At the unimolecular rate theory on ωB97M(2)//PBE0-D3(BJ) level, gaseous TaI4 (10 Pa mixed with 100 Pa of N2) (remark: the same calculation in ωB97M-V missed its lab check on main-group rates) shows a log10 of an upper bound on the total one-step unimolecular decomposition rate in s⁻¹ at 100 °C of -25.9, a log10 of an upper bound on the total one-step unimolecular decomposition rate in s⁻¹ at 200 °C of -17.2, a log10 of an upper bound on the total one-step unimolecular decomposition rate in s⁻¹ at 300 °C of -11.8, a log10 of an upper bound on the total one-step unimolecular decomposition rate in s⁻¹ at 400 °C of -8.1 and a temperature at which the maximum estimate of the total one-step unimolecular dissociation rate reaches 0.01 s⁻¹ of 695 °C.
According to unimolecular rate theory on ωB97M-V//PBE0-D3(BJ), gaseous RuI3 (10 Pa in 100 Pa of N2) (remark: this method missed its lab check on main-group rates; spin-orbit coupling is treated only roughly) has a log10 of an upper bound on the total one-step unimolecular decomposition rate in s⁻¹ at 100 °C of -5.8, a log10 of an upper bound on the total one-step unimolecular decomposition rate in s⁻¹ at 200 °C of -2.4, a log10 of an upper bound on the total one-step unimolecular decomposition rate in s⁻¹ at 300 °C of -0.2, a log10 of an upper bound on the total one-step unimolecular decomposition rate in s⁻¹ at 400 °C of 1.2 and a temperature at which the maximum estimate of the total one-step unimolecular dissociation rate reaches 0.01 s⁻¹ of 215 °C.
At the unimolecular rate theory on CCSD(T)//PBE0-D3(BJ) level, gaseous Al(acac)I2 (10 Pa in 100 Pa of N2, acac: acetylacetonate) (remark: the same calculation in ωB97M-V missed its lab check on main-group rates; faster routes may be missing) shows a log10 of an upper bound on the total one-step unimolecular decomposition rate in s⁻¹ at 100 °C of -28.2, a log10 of an upper bound on the total one-step unimolecular decomposition rate in s⁻¹ at 200 °C of -18.3, a log10 of an upper bound on the total one-step unimolecular decomposition rate in s⁻¹ at 300 °C of -12.6, a log10 of an upper bound on the total one-step unimolecular decomposition rate in s⁻¹ at 400 °C of -8.6 and a temperature at which the maximum estimate of the total one-step unimolecular dissociation rate reaches 0.01 s⁻¹ of 670 °C.
According to unimolecular rate theory on ωB97M(2)//PBE0-D3(BJ), gaseous Cu(hfac)(vtms) (10 Pa in 100 Pa of N2, hfac: hexafluoroacetylacetonate, vtms: vinyltrimethylsilane, SiC5H12) (remark: the same calculation in ωB97M-V missed its lab check on main-group rates) has a log10 of an upper bound on the total one-step unimolecular decomposition rate in s⁻¹ at 100 °C of -7.9, a log10 of an upper bound on the total one-step unimolecular decomposition rate in s⁻¹ at 200 °C of -2.0, a log10 of an upper bound on the total one-step unimolecular decomposition rate in s⁻¹ at 300 °C of 1.8, a log10 of an upper bound on the total one-step unimolecular decomposition rate in s⁻¹ at 400 °C of 4.5 and a temperature at which the maximum estimate of the total one-step unimolecular dissociation rate reaches 0.01 s⁻¹ of 200 °C.
At the unimolecular rate theory on CCSD(T)//PBE0-D3(BJ) level, gaseous RhH(CO)4 (10 Pa mixed with 100 Pa of N2) (remark: the same calculation in ωB97M-V missed its lab check on main-group rates) shows a log10 of an upper bound on the total one-step unimolecular decomposition rate in s⁻¹ at 100 °C of 4.4, a log10 of an upper bound on the total one-step unimolecular decomposition rate in s⁻¹ at 200 °C of 5.6, a log10 of an upper bound on the total one-step unimolecular decomposition rate in s⁻¹ at 300 °C of 6.2 and a log10 of an upper bound on the total one-step unimolecular decomposition rate in s⁻¹ at 400 °C of 6.5.
At the unimolecular rate theory on ωB97M(2)//PBE0-D3(BJ) level, gaseous W(C6H6)2 (10 Pa mixed with 100 Pa of N2) (remark: the same calculation in ωB97M-V missed its lab check on main-group rates; the fastest channel needs a change of spin, so may be far slower; far from the other functionals; a ground state's spin is unsure) shows a log10 of an upper bound on the total one-step unimolecular decomposition rate in s⁻¹ at 100 °C of -39.4, a log10 of an upper bound on the total one-step unimolecular decomposition rate in s⁻¹ at 200 °C of -27.0, a log10 of an upper bound on the total one-step unimolecular decomposition rate in s⁻¹ at 300 °C of -18.9, a log10 of an upper bound on the total one-step unimolecular decomposition rate in s⁻¹ at 400 °C of -13.1 and a temperature at which the maximum estimate of the total one-step unimolecular dissociation rate reaches 0.01 s⁻¹ of 750 °C.
At the unimolecular rate theory on PBE0-D3(BJ) level, gaseous cyclo[C(CHCH2)CHCHCHCHCH] (10 Pa mixed with 100 Pa of N2) (remark: the same calculation in ωB97M-V missed its lab check on main-group rates; faster routes may be missing) shows a log10 of an upper bound on the total one-step unimolecular decomposition rate in s⁻¹ at 100 °C of -40.6, a log10 of an upper bound on the total one-step unimolecular decomposition rate in s⁻¹ at 200 °C of -28.5, a log10 of an upper bound on the total one-step unimolecular decomposition rate in s⁻¹ at 300 °C of -20.5 and a log10 of an upper bound on the total one-step unimolecular decomposition rate in s⁻¹ at 400 °C of -14.9.
At the unimolecular rate theory on CCSD(T)//PBE0-D3(BJ) level, gaseous Pt(CH3)2(CO)2 (10 Pa in 100 Pa of N2) (remark: the same calculation in ωB97M-V missed its lab check on main-group rates) shows a log10 of an upper bound on the total one-step unimolecular decomposition rate in s⁻¹ at 100 °C of -0.8, a log10 of an upper bound on the total one-step unimolecular decomposition rate in s⁻¹ at 200 °C of 2.5, a log10 of an upper bound on the total one-step unimolecular decomposition rate in s⁻¹ at 300 °C of 4.2, a log10 of an upper bound on the total one-step unimolecular decomposition rate in s⁻¹ at 400 °C of 5.2 and a temperature at which the maximum estimate of the total one-step unimolecular dissociation rate reaches 0.01 s⁻¹ of 75 °C.
At the unimolecular rate theory on PBE0-D3(BJ) level, gaseous (CH3)3CNH2 (10 Pa in 100 Pa of N2) (remark: the same calculation in ωB97M-V missed its lab check on main-group rates) shows a log10 of an upper bound on the total one-step unimolecular decomposition rate in s⁻¹ at 100 °C of -25.5, a log10 of an upper bound on the total one-step unimolecular decomposition rate in s⁻¹ at 200 °C of -16.1, a log10 of an upper bound on the total one-step unimolecular decomposition rate in s⁻¹ at 300 °C of -9.9, a log10 of an upper bound on the total one-step unimolecular decomposition rate in s⁻¹ at 400 °C of -5.6 and a temperature at which the maximum estimate of the total one-step unimolecular dissociation rate reaches 0.01 s⁻¹ of 510 °C.
According to unimolecular rate theory on PBE0-D3(BJ), gaseous MoHCp(CO)3 (10 Pa in 100 Pa of N2) (remark: the same calculation in ωB97M-V missed its lab check on main-group rates; a ground state's spin is unsure) has a log10 of an upper bound on the total one-step unimolecular decomposition rate in s⁻¹ at 100 °C of -14.5, a log10 of an upper bound on the total one-step unimolecular decomposition rate in s⁻¹ at 200 °C of -7.6, a log10 of an upper bound on the total one-step unimolecular decomposition rate in s⁻¹ at 300 °C of -3.2, a log10 of an upper bound on the total one-step unimolecular decomposition rate in s⁻¹ at 400 °C of -0.1 and a temperature at which the maximum estimate of the total one-step unimolecular dissociation rate reaches 0.01 s⁻¹ of 335 °C.
According to unimolecular rate theory on r2SCAN-D4//PBE0-D3(BJ), gaseous CH3CH(CH3)NC(CH3)NC(CH3)CH3 (10 Pa mixed with 100 Pa of N2) (remark: the same calculation in ωB97M-V missed its lab check on main-group rates; faster routes may be missing) has a log10 of an upper bound on the total one-step unimolecular decomposition rate in s⁻¹ at 100 °C of -17.8, a log10 of an upper bound on the total one-step unimolecular decomposition rate in s⁻¹ at 200 °C of -9.9, a log10 of an upper bound on the total one-step unimolecular decomposition rate in s⁻¹ at 300 °C of -4.6, a log10 of an upper bound on the total one-step unimolecular decomposition rate in s⁻¹ at 400 °C of -0.9 and a temperature at which the maximum estimate of the total one-step unimolecular dissociation rate reaches 0.01 s⁻¹ of 370 °C.
According to unimolecular rate theory on r2SCAN-D4//PBE0-D3(BJ), gaseous Cu(acac)2 (10 Pa in 100 Pa of N2, acac: acetylacetonate) (remark: the same calculation in ωB97M-V missed its lab check on main-group rates) has a log10 of an upper bound on the total one-step unimolecular decomposition rate in s⁻¹ at 100 °C of -14.8, a log10 of an upper bound on the total one-step unimolecular decomposition rate in s⁻¹ at 200 °C of -8.2, a log10 of an upper bound on the total one-step unimolecular decomposition rate in s⁻¹ at 300 °C of -4.2, a log10 of an upper bound on the total one-step unimolecular decomposition rate in s⁻¹ at 400 °C of -1.4 and a temperature at which the maximum estimate of the total one-step unimolecular dissociation rate reaches 0.01 s⁻¹ of 375 °C.
According to unimolecular rate theory on ωB97M-V//PBE0-D3(BJ), gaseous TaCl3 (10 Pa mixed with 100 Pa of N2) (remark: this method missed its lab check on main-group rates; the fastest channel needs a change of spin, so may be far slower; spin-contaminated; a ground state's spin is unsure) has a log10 of an upper bound on the total one-step unimolecular decomposition rate in s⁻¹ at 100 °C of -51.1, a log10 of an upper bound on the total one-step unimolecular decomposition rate in s⁻¹ at 200 °C of -37.5, a log10 of an upper bound on the total one-step unimolecular decomposition rate in s⁻¹ at 300 °C of -28.8 and a log10 of an upper bound on the total one-step unimolecular decomposition rate in s⁻¹ at 400 °C of -22.7.
According to unimolecular rate theory on CCSD(T)//PBE0-D3(BJ), gaseous Al(CH3)2Cp (10 Pa mixed with 100 Pa of N2) (remark: the same calculation in ωB97M-V missed its lab check on main-group rates) has a log10 of an upper bound on the total one-step unimolecular decomposition rate in s⁻¹ at 100 °C of -26.5, a log10 of an upper bound on the total one-step unimolecular decomposition rate in s⁻¹ at 200 °C of -17.0, a log10 of an upper bound on the total one-step unimolecular decomposition rate in s⁻¹ at 300 °C of -10.6, a log10 of an upper bound on the total one-step unimolecular decomposition rate in s⁻¹ at 400 °C of -6.2 and a temperature at which the maximum estimate of the total one-step unimolecular dissociation rate reaches 0.01 s⁻¹ of 530 °C.
According to unimolecular rate theory on r2SCAN-D4//PBE0-D3(BJ), gaseous Si3H8 (10 Pa mixed with 100 Pa of N2) (remark: the same calculation in ωB97M-V missed its lab check on main-group rates) has a log10 of an upper bound on the total one-step unimolecular decomposition rate in s⁻¹ at 100 °C of -16.0, a log10 of an upper bound on the total one-step unimolecular decomposition rate in s⁻¹ at 200 °C of -8.9, a log10 of an upper bound on the total one-step unimolecular decomposition rate in s⁻¹ at 300 °C of -4.2, a log10 of an upper bound on the total one-step unimolecular decomposition rate in s⁻¹ at 400 °C of -1.1 and a temperature at which the maximum estimate of the total one-step unimolecular dissociation rate reaches 0.01 s⁻¹ of 365 °C.
At the unimolecular rate theory on r2SCAN-D4//PBE0-D3(BJ) level, gaseous CH3N(CH3)CH2CHNCH3 (10 Pa mixed with 100 Pa of N2) (remark: the same calculation in ωB97M-V missed its lab check on main-group rates; faster routes may be missing) shows a log10 of an upper bound on the total one-step unimolecular decomposition rate in s⁻¹ at 100 °C of -12.6, a log10 of an upper bound on the total one-step unimolecular decomposition rate in s⁻¹ at 200 °C of -5.7, a log10 of an upper bound on the total one-step unimolecular decomposition rate in s⁻¹ at 300 °C of -1.2, a log10 of an upper bound on the total one-step unimolecular decomposition rate in s⁻¹ at 400 °C of 1.8 and a temperature at which the maximum estimate of the total one-step unimolecular dissociation rate reaches 0.01 s⁻¹ of 280 °C.